Simulation summary

At the RPBE level, the Σ7 (321) symmetric tilt boundary about [$\bar{1}$11] in CsCl-type RuAl with ruthenium in place of aluminum (1.0 solute atoms per nm²) (remark: not checked against measurements) shows an energy of segregation from the same kind of site in bulk RuAl to the most stable site (negative if bound) of -0.52 eV.